ωB97X-D3(BJ) run on gaseous HfClI3 finished: dipole moment = 0.43 D